Formula & Space group & System & Theory & Result \\
\hline
Ga$_2$Cu$_2$STe$_3$ & C2 & ε$_{biax}$ = +2% in the (001) plane & HSE06 & volume per atom 25.8 Å³/atom \\
BaHOI & P6$_3$mc & at a pressure of 1.5 GPa & r2SCAN & static dielectric constant 6.8 \\